Calculated properties

With LDA+U, we obtain for neutral interstitial oxygen in WMoS2Se2 [P3m1, no. 156] (36-site supercell) a calculated gap between filled and empty levels of 0.089 eV.

Calculations on europium incorporated on the indium sublattice in ordered In0.5Ga0.5N [P-4m2, no. 115] (doped with 25% europium, biaxially strained by -0.5% in the ordered crystal's own (001) plane) with GGA-PBEsol yield a calculated gap between filled and empty levels of 0.000 eV.

Calculations on ordered Ge0.75Si0.25 [Cm, no. 8] with GFN1-xTB (tight binding) yield a calculated gap between filled and empty levels of 0.159 eV.

With HSE06, we obtain for nitrogen incorporated on the oxygen sublattice (next to 1 Sb and 1 Ta) in K2TaSbO6 [P4/mmm, no. 123] (8.33% N substitution) (remark: doubtful: the cell's symmetry or starting geometry may have kept it from a lower structure) a calculated gap between filled and empty levels of 0.000 eV.

Calculations on nitrogen incorporated on the carbon sublattice (site 5 of 8) in 24R-carborundum (12.5% N substitution) with PBE+D3(BJ) yield a calculated gap between filled and empty levels of 0.000 eV.

With GGA-PBE, we obtain for In3PAsSb [Pm, no. 6] a calculated gap between filled and empty levels of 0.000 eV.

With HSE06, we obtain for In4AlP3Sb2 [Cm] a calculated gap between filled and empty levels of 0.103 eV.

With HSE06, we obtain for a substitutional boron atom in a sheet of carbon (biaxial strain ε_∥ = +2%, B doping level 12.5%) a calculated gap between filled and empty levels of 0.000 eV.

With GGA-PBE, we obtain for a neutral vacant antimony site (site 4 of 4) in Al3AsSb2 [P3m1, no. 156] (36-site supercell) (remark: doubtful: the moment doesn't fit the electron count, so bands are partly filled on this k-mesh) a calculated gap between filled and empty levels of 0.000 eV.

Calculations on aluminum incorporated on the mercury sublattice (next to 4 Te) in Cd2Hg2SeTe3 [R3m, no. 160] (substitution level 1/8) with GGA-PBE yield a calculated gap between filled and empty levels of 0.000 eV.

With LDA, we obtain for AuCuO [Cmme, no. 67] a calculated gap between filled and empty levels of 0.185 eV.

Calculations on molybdenum incorporated on the tellurium sublattice in cesium hexachlorotellurate(IV) [Fm-3m, no. 225] (substitution level 1/4) with PBE0 yield a calculated gap between filled and empty levels of 2.507 eV, a net spin moment of the cell of 2 μB and a largest spin moment on one atom of 1.675 μB.

With PBE+D3(BJ), we obtain for a neutral vacant bismuth site (next to 6 Se) in laitakarite (Bi4Se3) (28-site supercell) (remark: doubtful: the moment doesn't fit the electron count, so bands are partly filled on this k-mesh) a calculated gap between filled and empty levels of 0.000 eV.

Calculations on V substituting for Zr (site 2 of 4) in Zr4PtPd3Si4 [Pm] (1 in 8) with HSEsol (remark: doubtful: the moment doesn't fit the electron count, so bands are partly filled on this k-mesh) yield a calculated gap between filled and empty levels of 0.000 eV, a net spin moment of the cell of 0.750 μB and a largest spin moment on one atom of 1.830 μB.

Calculations on a neutral N interstitial in ScGaAl2N4 [Pm] (32-atom cell) with HSE06 yield a calculated gap between filled and empty levels of 1.924 eV, a net spin moment of the cell of 1 μB and a largest spin moment on one atom of 0.297 μB.

Calculations on Se substituting for As (site 1 of 2) in In2AsSb [R3m] (12.5% Se) with GGA-PBE yield a calculated gap between filled and empty levels of 0.000 eV.